DFT results

a-InGaZnO4 model prepared by cooling at 270 K/ps, Zn atom (neighbours O at 1.86, 2.02, 2.11 and 2.18 Å; H at 1.68 Å; nearest metal Zn at 2.71 Å; 1.68 Å from the defect) at interstitial H (charge 0; as H on metal; nearest metals Zn at 1.7 Å, Zn at 1.7 Å, Zn at 2.6 Å, Zn at 2.7 Å and Zn at 3.0 Å) | LAK on r²SCAN geometries (remark: a learned potential made the glass; this form is never the stable one in HSE06) | spin-up minus spin-down s-electron count in the atomic PAW sphere: -0.001 electrons | spin-up minus spin-down p occupancy of the atom's PAW sphere: -0.007 electrons | on-site d spin population (PAW sphere): 0.083 electrons